{"compound": "tetragonal SrBi2Ta2O9", "method": "r²SCAN", "density ρ [g cm⁻³]": 8.93, "measured": "SrBi2Ta2O9 (Cmc21): density = 8.801 g/cm³ (from XRD lattice parameters)"}
{"compound": "LiGe", "space_group": "I41/a, no. 88", "method": "r²SCAN", "volume-normalized absorption cross section of a small nanosphere in water (400–700 nm) [μm²/μm³]": 11, "volume-normalized absorption cross section of a small nanosphere in water (700–1350 nm) [μm²/μm³]": 3.1}
{"compound": "Ca2RuIrSn4", "space_group": "Amm2, no. 38", "method": "r²SCAN", "remark": "metallic, and in good metals electrons carry most of the heat", "Pugh's ductility index (B/G)": 2.03, "longitudinal sound velocity v_L [km s⁻¹]": 4.13, "v_t [km s⁻¹]": 2.25, "average elastic wave velocity v_m [km s⁻¹]": 2.51, "Θ_D [K]": 265, "amorphous limit of the lattice thermal conductivity [W/mK]": 0.61}
{"compound": "SrHgNpBr6", "space_group": "P312, no. 149", "method": "r2SCAN+rVV10", "computed band-gap energy [eV]": 0.44}